formula	space group	theory	net moment [μB per atom]
La2ZrO5	Pnma	DFT-PBEsol	0.00